DFT results

Compound & Space group & Method & Formation energy [eV/atom] \\
\hline
Co2MnS4 & Fd-3m & r2SCAN & -0.68 \\
orthorhombic ZnBe2Se3 & #36 & r2SCAN+rVV10 & -0.89 \\
TiMnNi2Sb2 & I-42d & PBE & -0.38 \\
RbMnI3 & P63/mmc & r2SCAN+U & -1.20 \\
hexagonal UAgP & #194 & PBE & -0.13 \\
polar LiOsO3 & - & r2SCAN & -1.52 \\
Li7Ag5S6 & C2 & r2SCAN+rVV10 & -0.90 \\
Mn4Rh4C & P4/mmm & PBE & -0.09 \\
Cs2HfS3 & C2/m & r2SCAN & -1.68 \\
rhombohedral EuCO3 & #167 & r2SCAN+rVV10 & -2.37 \\
orthorhombic Mn2NiH6 & #71 & r2SCAN & 0.00 \\
tetragonal TlAuS2 & #127 & r2SCAN & -0.25 \\